Computed values

At the r2SCAN meta-GGA level, an isolated [100] nanowire with a diameter of 1.01 nm, made of molybdenum in Im3̄m, cubic (16 atoms in one repeat length) (remark: this method missed its lab check on elements' work functions) shows a work function Φ of 4.04 eV. According to rev-vdW-DF2, a layer of adsorbed methylcyclopentadienyl on Ru(0001) (slab area 1.59 × 10⁻¹⁴ cm² per cell) has an electron work function at a surface coverage of 2.5 nm⁻² of 3.59 eV, an average net Bader charge on each adsorbate at 2.5 nm^-2 of -0.48 e, an electron work function at a surface coverage of 3.1 nm⁻² of 3.70 eV, an average net Bader charge on each adsorbate at 3.1 nm^-2 of -0.44 e, an electron work function at a surface coverage of 4.4 nm⁻² of 3.53 eV and an average net Bader charge on each adsorbate at 4.4 nm^-2 of -0.43 e. According to rev-vdW-DF2, Al(CH₃)* on Cu(111) (slab area 0.9 × 10⁻¹⁴ cm² per cell) has an electron work function at a surface coverage of 7.8 nm⁻² of 4.27 eV, an average net Bader charge on each adsorbate at 7.8 nm^-2 of 0.93 e, an electron work function at a surface coverage of 8.9 nm⁻² of 4.29 eV, an average net Bader charge on each adsorbate at 8.9 nm^-2 of 0.80 e, an electron work function at a surface coverage of 10.0 nm⁻² of 4.41 eV and an average net Bader charge on each adsorbate at 10.0 nm^-2 of 0.73 e. At the rev-vdW-DF2 level, a layer of O adatoms on C54-TiSi₂(131) with Si/Ti termination (lattice constants a < b < c) (slab area 1.11 × 10⁻¹⁴ cm² per cell) shows an electron work function at a surface coverage of 0.9 nm⁻² of 4.42 eV, an average net Bader charge on each adsorbate at 0.9 nm^-2 of -1.45 e, an electron work function at a surface coverage of 2.7 nm⁻² of 4.52 eV, an average net Bader charge on each adsorbate at 2.7 nm^-2 of -1.45 e, an electron work function at a surface coverage of 5.4 nm⁻² of 4.74 eV and an average net Bader charge on each adsorbate at 5.4 nm^-2 of -1.51 e. At the RPBE on rescaled r2SCAN geometries level, an isolated [110] nanowire with a diameter of 0.97 nm, made of iridium in Fm3̄m, cubic (14 atoms in one repeat length) (remark: this method missed its lab check on elements' work functions) shows a work function Φ of 5.09 eV.